Calculated properties

Within HSE06, Bi2VSbO8 [I-4] (remark: doubtful: it includes the strain energy of another functional's geometry) is found to have an energy of mixing from BiVO4 and BiSbO4 in the I41/a structure of 12.22 meV/atom.